MgZrIr2 [P4/mmm, tetragonal] | r2SCAN meta-GGA | N(EF) including spin-orbit coupling: 0.27 per eV per atom | cohesive energy per atom with spin-orbit coupling (SOC): 5.80 eV per atom
RbCuIrCl6 [C2, monoclinic] | r2SCAN+rVV10 | average volume per atom: 26.9 Å^3/atom
NASICON-type Na3Fe2(PO4)3 [C2/c, monoclinic] | r2SCAN+U | B0: 107 GPa
Sr3YSn12 [P4/mmm] | r2SCAN meta-GGA | N(EF) including spin-orbit coupling: 0.40 per eV per atom
TmOs2Si2 [I4/mmm] | r2SCAN meta-GGA | real part ε1 of the complex permittivity for 633 nm light: -0.54 | imaginary part of the dielectric function at 633 nm: 7.4
La3Ir4Ge4 [Immm, orthorhombic] | r2SCAN meta-GGA | spectral reflectance R(λ) at 450 nm: 45 % | spectral reflectance R(λ) at 550 nm: 45 % | spectral reflectance R(λ) at 633 nm: 48 % | spectral reflectance R(λ) at 650 nm: 48 %
LiAu3Sn4 [P6_3mc, hexagonal] | r2SCAN meta-GGA | imaginary part of the dielectric constant due to interband transitions at 3 eV: 9.0 | imaginary part of the dielectric constant due to interband transitions at 5 eV: 4.3
Sr2PtCu [P2_1/m, monoclinic] | r2SCAN meta-GGA | average volume per atom: 27.1 Å^3/atom